r²SCAN predicts that an O atom (bonded to 3 Ga; 2.88 Å from the defect) at an O vacancy holding two H (charge 0; as two H on metals; the missing O was bonded to 1 In and 2 Ga; nearest metals Ga at 2.0 Å, In at 2.0 Å, Ga at 2.4 Å, Ga at 3.0 Å and Ga at 3.2 Å) in a-InGaO (In:Ga = 1:5) (remark: such values missed their lab check; a learned potential made the glass) has a ¹⁷O quadrupolar coupling constant C_Q of 4.00 MHz and an electric-field-gradient (EFG) asymmetry η of 0.73.
HSE06 (relaxed in HSE06) predicts that interstitial H in amorphous In-Sn-Zn oxide (In:Sn:Zn = 4:1:1) (150-atom sample no. 6) (remark: a learned potential made the glass; not checked against measurements; the RPA puts such levels lower in energy) has a thermodynamic transition level (+1/-1) below EC (most favorable site per charge state, only hydride configurations at q = -1) of -1.48 eV and a thermodynamic (+1/-1) level measured downwards from the conduction band minimum, with the site optimized separately for each charge state of -0.96 eV.
HSE06 (relaxed in HSE06) + transition-state theory with r2SCAN prefactors gives a-InGaZnO4 with interstitial H (independent structural model 1 with 168 atoms) (remark: a learned potential made the glass; the activation energy is too high, to judge by measurements) a log10 of the Arrhenius prefactor of the diffusivity in cm²/s for charge +1 between 100 and 400 °C of -0.5.
r2SCAN+rVV10 predicts that the point defect K_i in Mg3CdTe4 [P-43m] (atomically ordered alloy) (remark: the guest may have taken a host atom's site; this charge state isn't settled) has a net atomic charge of K from Bader analysis, defect charge state -1 of 0.74 e.